First-principles data

Al on Ga's site with added H near the interface of amorphous SiO2 on amorphous InGaZnO4 (model 2), 6.4 Å into the amorphous InGaZnO4 from interface 1 by HISS (remark: one site in one model; not checked against measurements) => Eb(H) at EF = EV of a-InGaZnO4 (vs. free H atom, Eb > 0 means bound) 6.46 eV, H binding energy with EF at midgap of a-InGaZnO4 (free-atom reference, positive = bound) 4.68 eV, energy released on binding a free H atom, with the Fermi level at the conduction-band minimum of amorphous InGaZnO4 2.91 eV